V2Rh3 (space group Immm), (001) surface, 6.9 Å film by DFT (r2SCAN) -> γ_surf 2.31 J/m2
monoclinic Pt₄CuGa (space group C2/m), (100) surface plane, 11.0 Å film by r2SCAN+SOC (remark: doubtful: it includes the strain energy of another functional's geometry) -> γ_surf 1.81 J/m2
rhombohedral V₂CS (space group R3̄m), (112̄0) surface plane, 4.6 Å film by SevenNet-l3i5 (machine-learned potential) -> γ_surf 1.78 J/m2
orthorhombic KInS (space group Cmcm), (001) surface plane, 15.0 Å film by DFT (r2SCAN) -> γ_surf 0.21 J/m2
monoclinic Cs₂Tl₃Cl₅ (space group C2/m), (010) surface plane, 9.1 Å film by DFT (PBEsol) -> γ_surf 0.12 J/m2
Co2Pt2Cu (space group Imm2), (110) surface, 4.3 Å film by SOGGA (remark: doubtful: it includes the strain energy of another functional's geometry) -> γ_surf 2.06 J/m2
monoclinic Ge₃Se₄ (space group C2/m), (110) surface plane, 7.1 Å film by DFT (LDA) (remark: doubtful: it includes the strain energy of another functional's geometry) -> γ_surf 0.40 J/m2
orthorhombic Ta₃W₂C₅ (space group Immm), (010) surface plane, 4.4 Å film by DFT (r2SCAN) -> γ_surf 1.52 J/m2
orthorhombic LiCaBi (space group Pnma), (010) surface plane, 11.7 Å film by DFT (PBEsol) -> γ_surf 0.72 J/m2
tetragonal SrPt₂ZnGe (space group I4̄m2), (100) surface plane, 10.8 Å film by DFT (PBEsol) -> γ_surf 1.07 J/m2
YAuO2 (space group P63/mmc), (10-10) surface, 15.3 Å film by MACE-MPA-0+D3(BJ) (machine-learned potential) -> γ_surf 1.03 J/m2
HfFeIrGa (space group F-43m), (110) surface, 6.5 Å film by PET-OMat-S (machine-learned potential) -> γ_surf 1.87 J/m2
FrAsH (space group C2/m), (010) surface, 11.5 Å film by DFT (PBEsol) -> γ_surf 0.34 J/m2
SrCa8Pd6 (space group R-3), (11-20) surface, 8.6 Å film by DFT (r2SCAN) -> γ_surf 0.75 J/m2
D019 Ti₃Sn (space group P6₃/mmc), (101̄0) surface plane, 10.1 Å film by rev-vdW-DF2 (remark: doubtful: it includes the strain energy of another functional's geometry) -> γ_surf 1.74 J/m2
hexagonal ScInAl (space group P6̄m2), (112̄0) surface plane, 7.0 Å film by N12-SX (remark: doubtful: it includes the strain energy of another functional's geometry) -> γ_surf 1.16 J/m2